r2SCAN+rVV10 run on ZrH2 (101) [I4/mmm] on top of Cu3AsS4 (110) [Pmn2_1] finished: smallest cross-interface atomic separation = 2.39 Å, interface dipole barrier = -1.15 eV
r2SCAN+rVV10 run on NbC (100) [Fm-3m] on top of HfZrO4 (001) [P-1] [baddeleyite (001)] finished: smallest cross-interface atomic separation = 2.08 Å, interface dipole barrier = -0.42 eV
r2SCAN+rVV10 run on Ti3AlN (100) [Pm-3m] on top of ZrSiO4 (110) [I4_1/amd] finished: smallest cross-interface atomic separation = 1.89 Å, interface dipole barrier = 0.02 eV
r2SCAN+rVV10 run on Ni3S2 (21-31) [R32] on top of RbDyS2 (10-14) [R-3m] finished: smallest cross-interface atomic separation = 2.39 Å, interface dipole barrier = 1.22 eV
r2SCAN+rVV10 run on MoP2 (111) [Cmc2_1] on top of HfO2 (110) [Fm-3m] finished: smallest cross-interface atomic separation = 1.67 Å, interface dipole barrier = 1.69 eV
r2SCAN+rVV10 run on BaSrTi2O6 (100) [I4mm] [perovskite (110)] on top of Bi2Al4O9 (010) [Pbam] finished: smallest cross-interface atomic separation = 2.30 Å
r2SCAN+rVV10 run on LaTe (100) [Fm-3m] on top of CaAl4O7 (100) [C2/c] finished: smallest cross-interface atomic separation = 2.36 Å, interface dipole barrier = 1.43 eV
r2SCAN+rVV10 run on P42/mnm MoO2(100) on Imma SiB3(010) finished: smallest cross-interface atomic separation = 1.48 Å, interface dipole barrier = 0.77 eV
r2SCAN+rVV10 run on P63/mmc Lu(10-10) on P4mm BaTiO3(100) finished: smallest cross-interface atomic separation = 2.14 Å, interface dipole barrier = -0.53 eV
r2SCAN+rVV10 run on RuO2 (100) [P4_2/mnm] on top of La2Zr2O7 (110) [Fd-3m] finished: smallest cross-interface atomic separation = 1.93 Å, interface dipole barrier = 1.53 eV
r2SCAN+rVV10 run on LiGa (111) [Fd-3m] on top of OsAl2 (001) [I4/mmm] finished: smallest cross-interface atomic separation = 2.65 Å, interface dipole barrier = -0.17 eV
r2SCAN+rVV10 run on P21/m MoTe2(001) on Imma SiB3(010) finished: smallest cross-interface atomic separation = 2.55 Å, interface dipole barrier = -0.68 eV
r2SCAN+rVV10 run on DyH2 (111) [Fm-3m] on top of GeTe (111) [Fm-3m] finished: smallest cross-interface atomic separation = 2.56 Å, interface dipole barrier = -1.17 eV
r2SCAN+rVV10 run on TaSi2 (0001) [P6_422] on top of CaMg2Sb2 (0001) [P-3m1] finished: smallest cross-interface atomic separation = 2.57 Å, interface dipole barrier = 0.86 eV
r2SCAN+rVV10 run on P63/m Ca5P3O12F(11-20) on Fd-3m Si(111) finished: smallest cross-interface atomic separation = 1.74 Å
r2SCAN+rVV10 run on TiRu (110) [Pm-3m] on top of BP (110) [F-43m] finished: smallest cross-interface atomic separation = 2.22 Å, interface dipole barrier = -0.66 eV